DFT results

[r2SCAN] YIr2B2 (Fddd): bulk modulus = 210 GPa
[r2SCAN] Cr4ZnSiB4 (Cmmm): bulk modulus = 254 GPa
[r2SCAN] half-Heusler BiRhTi: bulk modulus = 138 GPa
[PBE] ReNdB2 (Pnma): bulk modulus = 189 GPa
[r2SCAN+U] U5O13 (Pmmm): bulk modulus = 158 GPa
[r2SCAN] AgCaP (P-62m): bulk modulus = 73 GPa
[r2SCAN+rVV10] monoclinic LiBO2: bulk modulus = 68 GPa
[r2SCAN+rVV10] SnCdAg2Se4 (I-4): bulk modulus = 51 GPa
[r2SCAN+rVV10] Li2YbPb (Fm-3m): bulk modulus = 36 GPa
[r2SCAN] In4IrMgLa (P4/mmm): bulk modulus = 75 GPa
[PBE] NbTi (Fd-3m), nonmagnetic calculation: bulk modulus = 137 GPa
[PBE] double perovskite IrCaBa2O6: bulk modulus = 111 GPa
[r2SCAN] Mo3B4 (Immm): bulk modulus = 322 GPa